tetragonal TaGe₂ [P4/nmm, #129]
functional: DFT (r2SCAN)
imaginary dielectric function ε2 (interband only) at 0.5 eV: 14
imaginary dielectric function ε2 (interband only) at 0.75 eV: 12
imaginary dielectric function ε2 (interband only) at 1 eV: 16
imaginary dielectric function ε2 (interband only) at 1.25 eV: 17
imaginary dielectric function ε2 (interband only) at 1.5 eV: 14
imaginary dielectric function ε2 (interband only) at 2 eV: 11

Y3NiAl5 [P-62m]
functional: DFT (r2SCAN)
imaginary dielectric function ε2 (interband only) at 0.5 eV: 44
imaginary dielectric function ε2 (interband only) at 0.75 eV: 25
imaginary dielectric function ε2 (interband only) at 1 eV: 25
imaginary dielectric function ε2 (interband only) at 1.25 eV: 26
imaginary dielectric function ε2 (interband only) at 1.5 eV: 31
imaginary dielectric function ε2 (interband only) at 2 eV: 22

tetragonal SrCa₂Pd₂ [P4/mbm, #127]
functional: DFT (r2SCAN)
imaginary dielectric function ε2 (interband only) at 3 eV: 6.4
imaginary dielectric function ε2 (interband only) at 5 eV: 3.5

orthorhombic Nb₃WIr₄ [Pmmm, #47]
functional: DFT (r2SCAN)
imaginary dielectric function ε2 (interband only) at 0.5 eV: 56
imaginary dielectric function ε2 (interband only) at 0.75 eV: 37
imaginary dielectric function ε2 (interband only) at 1 eV: 22
imaginary dielectric function ε2 (interband only) at 1.25 eV: 14
imaginary dielectric function ε2 (interband only) at 1.5 eV: 15
imaginary dielectric function ε2 (interband only) at 2 eV: 24

orthorhombic Ho₂Ni₃B₆ [Cmmm, #65]
functional: DFT (r2SCAN)
imaginary dielectric function ε2 (interband only) at 3 eV: 12
imaginary dielectric function ε2 (interband only) at 5 eV: 6.2

rhombohedral Sr₃CaZn₈ [R3m, #160]
functional: DFT (r2SCAN)
imaginary dielectric function ε2 (interband only) at 3 eV: 5.1
imaginary dielectric function ε2 (interband only) at 5 eV: 5.6

cubic Li₂CdSn [F-43m, #216]
functional: DFT (r2SCAN)
imaginary dielectric function ε2 (interband only) at 0.5 eV: 0.96
imaginary dielectric function ε2 (interband only) at 0.75 eV: 2.1
imaginary dielectric function ε2 (interband only) at 1 eV: 17
imaginary dielectric function ε2 (interband only) at 1.25 eV: 26
imaginary dielectric function ε2 (interband only) at 1.5 eV: 28
imaginary dielectric function ε2 (interband only) at 2 eV: 23

orthorhombic ScPt₂Al [Pmmm, #47]
functional: DFT (r2SCAN)
imaginary dielectric function ε2 (interband only) at 0.5 eV: 25
imaginary dielectric function ε2 (interband only) at 0.75 eV: 26
imaginary dielectric function ε2 (interband only) at 1 eV: 23
imaginary dielectric function ε2 (interband only) at 1.25 eV: 18
imaginary dielectric function ε2 (interband only) at 1.5 eV: 15
imaginary dielectric function ε2 (interband only) at 2 eV: 15

rhombohedral Ba₂Pd₃Cu [R-3m, #166]
functional: DFT (r2SCAN)
imaginary dielectric function ε2 (interband only) at 3 eV: 14
imaginary dielectric function ε2 (interband only) at 5 eV: 6.5

monoclinic Ca₃Ag₄Zn₂ [C2/m, #12]
functional: DFT (r2SCAN)
imaginary dielectric function ε2 (interband only) at 0.5 eV: 90
imaginary dielectric function ε2 (interband only) at 0.75 eV: 40
imaginary dielectric function ε2 (interband only) at 1 eV: 25
imaginary dielectric function ε2 (interband only) at 1.25 eV: 19
imaginary dielectric function ε2 (interband only) at 1.5 eV: 17
imaginary dielectric function ε2 (interband only) at 2 eV: 11

TiTaGaC [P63mc]
functional: DFT (r2SCAN)
imaginary dielectric function ε2 (interband only) at 0.5 eV: 26
imaginary dielectric function ε2 (interband only) at 0.75 eV: 30
imaginary dielectric function ε2 (interband only) at 1 eV: 28
imaginary dielectric function ε2 (interband only) at 1.25 eV: 28
imaginary dielectric function ε2 (interband only) at 1.5 eV: 21
imaginary dielectric function ε2 (interband only) at 2 eV: 18

tetragonal Sc₃RhGa₂ [P4/mmm, #123]
functional: DFT (r2SCAN)
imaginary dielectric function ε2 (interband only) at 3 eV: 12
imaginary dielectric function ε2 (interband only) at 5 eV: 8.9

orthorhombic Y₂PdPtAl₄ [Amm2, #38]
functional: DFT (r2SCAN)
imaginary dielectric function ε2 (interband only) at 3 eV: 10
imaginary dielectric function ε2 (interband only) at 5 eV: 8.9

cubic Ba₄GaNb₃O₁₂ [Im-3m, #229]
functional: DFT (r2SCAN)
imaginary dielectric function ε2 (interband only) at 3 eV: 0.41
imaginary dielectric function ε2 (interband only) at 5 eV: 5.6

tetragonal ScHfInGa [P4mm, #99]
functional: DFT (r2SCAN)
imaginary dielectric function ε2 (interband only) at 3 eV: 15
imaginary dielectric function ε2 (interband only) at 5 eV: 11

cubic La₄Pd₁₂Si [Im-3m, #229]
functional: DFT (r2SCAN)
imaginary dielectric function ε2 (interband only) at 3 eV: 17
imaginary dielectric function ε2 (interband only) at 5 eV: 9.5